Calculated properties

We ran r²SCAN with a full core hole on the O atom (of those within 4 Å) whose 1s level changes most at an O vacancy (charge +2) in amorphous Ga-Zn oxide (Ga:Zn = 1:2) (remark: such values missed their lab check; a learned potential made the glass; most sites include a lasting rearrangement of the glass) and found that its shift of the centroid of the O K-edge absorption (relative to the same atom without the defect, mean over the 6 sites where it's bonded to 1 Ga and 2 Zn) is -0.07 eV and its shift of the centroid of the O K-edge absorption (relative to the same atom without the defect, mean over the 10 sites where it's bonded to 1 Ga and 3 Zn) is -0.14 eV.
When the O atom (of those within 4 Å) whose 1s level changes most at an O vacancy (charge 0) in amorphous In-Ga-O with In:Ga = 1:2 is calculated with r²SCAN with a full core hole (remark: such values missed their lab check; a learned potential made the glass; some sites may ionize in a larger cell; some sites include a lasting rearrangement of the glass), the shift of the centroid of the O K-edge absorption (relative to the same atom without the defect, mean over the 3 sites where it's bonded to 2 In and 2 Ga) is -0.25 eV and the shift of the centroid of the O K-edge absorption (relative to the same atom without the defect, mean over the 14 sites where it's bonded to 1 In and 2 Ga) is -0.06 eV.